| compound | case | functional | remark | result |
|---|---|---|---|---|
| layered hexagonal (held flat) AlN with Ga on 66.7% of the cation sites | stress-free, one quasi-random Ga32Al16N48 cell | r2SCAN+rVV10 | - | average QTAIM atomic charge of Ga 1.72 e; average QTAIM atomic charge of Al 2.52 e; average QTAIM atomic charge of N -1.98 e |
| the gas-phase dissociative electron attachment e⁻ + MoEtCl3 → MoCl3⁻ + C2H5 | - | B2GP-PLYP-D3(BJ)//ωB97X-D3(BJ) | not checked against measurements | 0 K thermochemical limit for the reaction -0.11 eV |
| amorphous InGaZnO4 (cooled at 3 K/ps) | O atom (bonded to 2 In and 2 Zn; 2.73 Å from the defect) at interstitial H (charge -1; as H on metal; nearest metals Zn at 1.6 Å, Zn at 1.8 Å, Ga at 3.0 Å, Zn at 3.4 Å and Zn at 3.4 Å) | LAK on r2SCAN geometries | such values missed their lab check; a learned potential made the glass; usually not the lowest form at this charge; includes a lasting rearrangement of the glass | nuclear quadrupole coupling constant C_Q of ¹⁷O 3.27 MHz |
| atomic Cl adsorbed on Si0.5Ge0.5(100)-(2×1), with one H on each dimer atom | surface coverage 0.82 /nm² | r2SCAN+rVV10 | one random arrangement of the alloy; a bond of the surface opens | slab deformation energy 1.47 eV; adsorbate-surface interaction energy E_int at the adsorbed geometry -3.72 eV; nonlocal correlation contribution to the adsorption energy (dispersion) -0.12 eV; ΔZPE_ads 0.03 eV; highest harmonic wavenumber of the adsorbate 367 1/cm |
| the aqueous cleavage of the Ge-O bond of GeF3-OSiH3 (a cluster model of SiGe's oxide) by water | 3 further explicit waters, in pure water, associative path | LC-ωPBE-D3(BJ)/SMD//B3LYP-D4 | this method missed its lab check; the change with temperature is unreliable | common logarithm of the transition-state theory (TST) rate per bond per second in pure water at 80 °C 5.4; common logarithm of the transition-state theory (TST) rate per bond per second in pure water at 160 °C 6.8 |
| free-standing (111) slab of polar orthorhombic (Pca21) Hf0.5Zr0.5O2 with 5 cation layers | spontaneous polarization along c, Hf/Zr/Hf/Zr plane sequence, top and bottom surfaces each with 1 HCl added per 45 Å² | PBEsol on r2SCAN+rVV10 geometries | not checked against measurements; sensitive to the arrangement of H | vacuum level difference between the polar faces (positive minus negative) -1.44 eV |
| Si | chromium interstitial (Cr_i), under the most favourable growth conditions for the dopant, Δμ_Cr = -0.79 eV relative to the elemental phase | r2SCAN with HSE06 band edges | a lower state may be missing | E_form at the VBM (q = +1) 1.84 eV; E_form at the VBM (q = 0) 2.77 eV; E_form at the VBM (q = -1) 4.02 eV; E_form at the VBM (q = -2) 5.75 eV; formation energy (E_F = E_g/2) 2.41 eV |
| gas-phase reaction AlMe2(OiPr) → AlMe2(OH) + propene | - | PBE0-D3(BJ) | not checked against measurements | enthalpy of activation at 298 K (one step) 257.6 kJ/mol; single-step entropy of activation, ΔS‡, at 298 K and 1 bar 5 J/(mol K) |